* silicon in Fd-3m, #227, Si PKA, PKA bonded to 4 Si, 144-atom supercell, T = 0 K, recoil about 3° off [-2-1-1] and 59° from the direction to a bonded neighbor, impact parameter 0.8 Å with the Si atom 4.4 Å ahead: r2SCAN molecular dynamics maximum displacement of the primary knock-on atom after a recoil of 6.91 eV 2.18 angstrom, maximum displacement of the primary knock-on atom after a recoil of 8.29 eV 2.54 angstrom, maximum displacement of the primary knock-on atom after a recoil of 9.95 eV 2.98 angstrom, maximum displacement of the primary knock-on atom after a recoil of 10.9 eV 3.28 angstrom, maximum displacement of the primary knock-on atom after a recoil of 11.9 eV 4.92 angstrom
* yttrium-doped wurtzite AlN (25% of cation sites), fully relaxed, single Al36Y12N48 SQS: DFT-PBEsol (remark: not checked against measurements) lattice parameter a 3.289 angstrom, unit-cell dimension along the c axis 5.110 angstrom
* NbC in Fm-3m, Al migration by the vacancy mechanism, on Nb's site, paired with a vacancy of Nb: DFT (r2SCAN) (remark: this method missed its lab check) Ea for diffusion at constant cv 4.59 eV
* a-InGaZnO4 model prepared by cooling at 270 K/ps, Ga atom (bonded to 5 O; 3.64 Å from the defect) at an O vacancy holding two H (charge +2; as one H on metal and a hydroxyl; the missing O was bonded to 2 Ga and 1 Zn; nearest metals Ga at 1.8 Å, Zn at 1.9 Å, Ga at 2.4 Å, In at 2.8 Å and Zn at 3.6 Å): DFT (r2SCAN) (remark: such values missed their lab check; a learned potential made the glass; includes a lasting rearrangement of the glass; the sign means little, as η is near 1) nuclear quadrupole coupling constant C_Q of ⁷¹Ga -20.3 MHz, asymmetry ηQ of the quadrupole coupling tensor 1
* intact H2 molecule in the interstitial space of amorphous In–Ga–Zn oxide (In/Ga/Zn = 2/3/1), averaged over void-adjacent sites: DD-PBE0 + transition-state theory with r2SCAN prefactors (remark: a learned potential made the glass; not checked against measurements) log10 rate of the lowest-barrier H2 diffusion hop, in s⁻¹, charge state 0, T = 100 °C -1.3, log10 rate of the lowest-barrier H2 diffusion hop, in s⁻¹, charge state 0, T = 250 °C 2.7, log10 rate of the lowest-barrier H2 diffusion hop, in s⁻¹, charge state 0, T = 400 °C 4.9
* W(110) (clean surface), ordered monolayer of the phosphonic acid C4H11O3P (R-PO(OH)2 → RPO3H* + ½ H2, R = butyl), 3.54 molecules per square nanometre, with 1 in the computational cell: BEEF-vdW on rev-vdW-DF2 geometries (remark: this kind of calculation missed its lab check; such changes were mostly too negative) work function change upon coating -2.16 eV
* the reaction TiNI2* + H* → TiNI* + HI* on N/Ti-terminated TiN(100): rev-vdW-DF2 (remark: this method missed its lab check; only an estimate, as no saddle converged; the top lies below the separated reactants or products) reaction barrier referenced to the separately adsorbed reactants 2.21 eV
* baddeleyite (zirconium dioxide), Cu atom occupying a Zr lattice site (Cu_Zr), charge -2, spin 1/2, about C1 symmetry, nucleus: Zr with 7 O at 1.99 to 2.29 Å, 3.75 Å from the atom with the most spin: r2SCAN on HSE06 geometries (remark: hardly checked against measurements for such a metal; the isotropic part lacks core polarization; in a test radical the isotropic part was over 25% off the all-electron value) b(⁹¹Zr) (axial hf coupling, A∥ = a + 2b) -1.01 MHz